Simulation summary

Q: What does harmonic transition-state theory on rev-vdW-DF2 give for the reaction Ir(CO)* → Ir* + CO* on Ir(100) (remark: this method missed its lab check on barriers)?
A: The log10 k<sub>f</sub>(200 °C) in s⁻¹ is 7.5, the log10 k<sub>f</sub>(300 °C) in s⁻¹ is 8.4, the log10 k<sub>f</sub>(400 °C) in s⁻¹ is 9.0 and the log₁₀(k_−1/s⁻¹), reverse step, per site with θ = 1 for each reacting adsorbate, T = 300 °C is 7.9.

Task: estimate the harmonic transition-state theory on r2SCAN+rVV10//rev-vdW-DF2 result for the bond-breaking step CH<sub>3</sub>CH(CH<sub>3</sub>)OH* → CH<sub>3</sub>CH(CH<sub>3</sub>)O* + hydrogen adatom on rhodium (111) with a preadsorbed PF<sub>3</sub> density of 3.0 nm⁻² (lateral cell area: 1.01 nm²) (remark: the same calculation in rev-vdW-DF2 missed its lab check on clean surfaces' barriers; the slab's lower magnetic state isn't used; may be too fast, as any rise to the separated fragments isn't counted).
Answer: log10 k<sub>f</sub>(200 °C) in s⁻¹ 5.2, log10 k<sub>f</sub>(300 °C) in s⁻¹ 6.5 and log10 k<sub>f</sub>(400 °C) in s⁻¹ 7.4

Q: What does harmonic transition-state theory on r2SCAN+rVV10//rev-vdW-DF2 give for the dissociation of adsorbed (CH<sub>3</sub>)<sub>3</sub>CNH<sub>2</sub> into CH<sub>3</sub>C(CH<sub>2</sub>)(CH<sub>3</sub>)NH<sub>2</sub>* and H* on Ru(0001) bearing 1.3 hexafluoroacetylacetonate per nm² (1.59 nm² cell, hfac: hexafluoroacetylacetonate) (remark: the same calculation in rev-vdW-DF2 missed its lab check on clean surfaces' barriers; may be too fast, as any rise to the separated fragments isn't counted)?
A: The log10 k<sub>f</sub>(200 °C) in s⁻¹ is 8.6, the log10 k<sub>f</sub>(300 °C) in s⁻¹ is 9.3 and the log10 k<sub>f</sub>(400 °C) in s⁻¹ is 9.8.

Task: estimate the harmonic transition-state theory on RPBE//rev-vdW-DF2 result for the reaction Mo((CH3)3CN)2(N(CH3)2)2* → Mo((CH3)3CN)2(N(CH3)2)* + N(CH3)2* on Si-terminated tetragonal MoSi2(112) precovered with 1.8 (CH3)3CN per nm² (lateral cell area: 1.65 nm²) (remark: the surface itself rearranges; the barrier may be far too high, as the path may not begin at the reactant's lowest pose; the layer rearranges into a higher form than its reference, and a lower one may exist; may be too fast, as any rise to the separated fragments isn't counted; the reactant is unbound in this method, so this means little).
Answer: log10 k<sub>f</sub>(200 °C) in s⁻¹ 2.7, log10 k<sub>f</sub>(300 °C) in s⁻¹ 4.5 and log10 k<sub>f</sub>(400 °C) in s⁻¹ 5.8